DFT results

a shorted capacitor of polar (Pca21) Hf0.5Zr0.5O2 (001) between N-ended TiN(111) electrodes, 8 cation planes thick, ordered alloy, rock-salt TiN strained to fit the film, abrupt single-domain model, polarization counted from cubic fluorite, with 1/2 O removed for each outermost cation at its top interface, polarized toward the top interface by PBEsol on r2SCAN+rVV10 geometries (remark: not checked against measurements; an electrode reconstructed; an electrode reconstructed in the reference capacitor; includes any change in the interface's reconstruction) → energy change from the stoichiometric interface (relative to O2 at 0 K, uncorrected) 1.91 eV per O removed
rutile GeO$_{2}$, Zn at the Ge position (ZnGe), spin-polarized, total moment 2 μB at charge state 0 and 1 μB at charge state -1, not the lowest-energy structure but a metastable one at charge state 0 by HISS (remark: a lower electronic state was found; a real capture probably passes through an excited state; the carrier changes its orbital on the way; from an extrapolated curve; such barriers missed their lab check, and real ones can be far lower) → classical capture barrier from the configuration-coordinate curves (electron capture at charge 0) 0.79 eV, classical capture barrier from the configuration-coordinate curves (hole capture at charge -1) 0.04 eV
amorphous indium-zinc oxide (1:2 In:Zn), O atom (bonded to 4 Zn; 2.88 Å from the defect) at interstitial H (charge -1; as a hydroxyl; nearest metals Zn at 2.7 Å, In at 2.7 Å, Zn at 2.8 Å, Zn at 3.1 Å and Zn at 3.1 Å) by LAK on r2SCAN geometries (remark: such values missed their lab check; a learned potential made the glass; it may ionize in a larger cell; metals trap two of the electrons, and in HSE06 such forms are almost never as stable as charge +1; includes a lasting rearrangement of the glass) → quadrupole coupling C_Q of ¹⁷O -3.57 MHz
interstitial Zn in amorphous NbN, atom relaxed after insertion at the largest voids, unweighted mean over sites by DFT-r2SCAN (remark: not checked against measurements; a learned potential made the glass; an estimate, as the glass settled further at some sites) → solution energy (against bulk Zn) 1.04 eV
Re_Ta substitutional defect in amorphous TaB$_{2}$, averaged over sites by PBEsol on r2SCAN geometries (remark: not checked against measurements; a learned potential made the glass) → substitution energy (against bulk Re and bulk Ta) 1.48 eV
BP (F-43m), C on B's site at the coherent twin boundary on (111), a rotation twin, charge +1 by r2SCAN (VASP) → Bader charge of C (on the site nearest the fault plane) -1.3 e, shortest C-P distance (on the site nearest the fault plane) 1.927 Å, displacement of C off its site (on the site nearest the fault plane) 0.00 Å, Bader charge of C (far from the fault) -1.4 e, shortest C-P distance (far from the fault) 1.928 Å, displacement of C off its site (far from the fault) 0.00 Å
R3m InGaZnO$_{4}$ with W substituted for 6.25% of the Zn atoms (7.7×10²⁰ cm⁻³), layered crystal, Ga and Zn never sharing a layer, neutral dopant supercell, cell not relaxed after doping (undoped r2SCAN lattice), 3m site, no spin-orbit by DFT-r2SCAN (remark: not checked against measurements) → mean energy of the second-lowest minority-spin W d level in the conduction band (above the valence band edge) 5.00 eV, bottom of the second-lowest minority-spin W d level in the conduction band (above the valence band edge) 4.92 eV, top of the second-lowest minority-spin W d level in the conduction band (above the valence band edge) 5.11 eV, filling of the second-lowest minority-spin W d level in the conduction band 0.0 %, share on W of the second-lowest minority-spin W d level in the conduction band 50 %
step NH$_{3}$* → NH$_{2}$* + H* on Si-precovered CsCl-type RuSi(110) (Ru/Si termination, 10.3 Si nm⁻²), simulation cell of 0.97 nm² in the surface plane by RPBE//rev-vdW-DF2 (remark: not checked against measurements) → reaction energy (each species adsorbed separately) -0.43 eV